Calculated properties

With r2SCAN meta-GGA, we obtain for tetragonal intermetallic Mg<sub>4</sub>Cu<sub>3</sub> (space group I4/mmm) an average Bader volume of Mg of 9.3 Å3 and an average Bader volume of Cu of 26.3 Å3.
Calculations on monoclinic intermetallic Sr<sub>6</sub>ZnIn<sub>3</sub> (space group P2<sub>1</sub>/m) with r2SCAN meta-GGA yield a principal component of the electric field gradient at the zinc site of 3.34 ×10²¹ V/m², a η of the EFG at Zn of 0.46, a magnitude of the Zn quadrupole coupling constant of 9.85 MHz and a highest zero-field quadrupole resonance frequency of the Zn nuclei of 2.84 MHz.
With r2SCAN meta-GGA, we obtain for tetragonal intermetallic TiPdCuAu (space group I-4m2) an incompressibility of 171 GPa.
With r2SCAN meta-GGA, we obtain for orthorhombic Li<sub>3</sub>TaO<sub>4</sub> (lithium tantalum oxide) (space group Pmn2<sub>1</sub>) an incompressibility of 64 GPa.
With r2SCAN meta-GGA, we obtain for triclinic intermetallic Sc<sub>3</sub>TaMn<sub>8</sub> (space group P1) a total spin moment M<sub>spin</sub> with spin–orbit coupling (SOC) of 0.18 μB per formula unit.
Calculations on tetragonal intermetallic PtCu<sub>4</sub> (space group I4/m) with r2SCAN meta-GGA yield a real part of the dielectric constant at a wavelength of 633 nm of -9.1 and a dielectric loss factor ε″ at 633 nm wavelength of 16.
Calculations on Zr4RhIr (space group I422) with r2SCAN meta-GGA yield a N(E<sub>F</sub>) including spin-orbit coupling of 1.14 per eV per atom and a cohesive energy including spin-orbit coupling of 6.33 eV per atom.
Calculations on monoclinic intermetallic La<sub>8</sub>CoPd<sub>2</sub> (space group C2/m) with r2SCAN meta-GGA yield an electron occupation of the 4d subshell per palladium atom of 9.2 and an E<sub>F</sub>-referenced center of mass of the occupied Pd 4d partial DOS of -3.54 eV.